Calculated properties

| Compound | Symmetry | Functional | Incompressibility [GPa] |
|---|---|---|---|
| Cs2Rb2MgCd3P4 | Fmm2 | PBEsol | 23 |
| Rb2Ca2SbBi | P4mm | PBEsol | 18 |
| RbBiTe2 | R-3m | PET-OMAD-S (machine-learned potential) | 24 |
| Cs6OTe2 | P-3m1 | PET-OMat-S (machine-learned potential) | 12 |
| Ti4Co2AlGa5 | I4mm | PBEsol | 143 |
| CsPbSb | P6_3mc | LDA | 25 |
| LaAgMgIn4 | P4/mmm | PBEsol | 59 |
| Y2AlGaO4S2 | I4mm | MACE-MPA-0+D3(BJ) (machine-learned potential) | 124 |